Formula & Space group & System & Theory & Result \\
\hline
Al$_4$Nb$_3$O$_{16}$Ta & P2 & - & DFT-r2SCAN & energy above competing phases 13 meV/atom \\
InNb$_2$SnV$_4$ & Amm2 & (011) slab & DFT-r2SCAN & surface energy 1.6 J/m2 \\
Al$_3$LuMnY & P6$_3$mc & - & DFT-r2SCAN & volume 20 Å³/atom \\
LaO$_6$Pd$_2$V & P$\bar{1}$ & - & DFT-r2SCAN & volume 15 Å³/atom \\
Ga$_8$Si & P2/c & - & DFT-r2SCAN & density 5.57 g/cm³; energy above competing phases 19 meV/atom; cohesive energy 3.02 eV/atom; states at Fermi level 0.14 per eV per atom \\
Be$_2$Co$_2$Sm & I4/mmm & (103) slab & DFT-r2SCAN & surface energy 1.6 J/m2 \\
HgMgS$_2$ & Pna2$_1$ & - & DFT-HSE06 & calculated least direct gap 2.40 eV; calculated band gap with spin-orbit coupling 2.39 eV \\
Ag$_2$CaO$_4$V & P$\bar{1}$ & - & r2SCAN+U & volume 15 Å³/atom \\
Se$_5$Zr$_3$ & Cmc2$_1$ & - & r2SCAN+rVV10 & magnetic moment 0.0 μB/atom \\
VCr4Sb5 & P63/mmc & - & DFT-r2SCAN & magnetic moment 0.0 μB/atom \\
MgMoO$_3$ & Cmcm & - & r2SCAN+U & density 5.02 g/cm³; energy above competing phases 225 meV/atom \\
Ge$_3$O$_8$Sr$_2$ & C2/m & - & DFT-r2SCAN & magnetic moment 0.0 μB/atom \\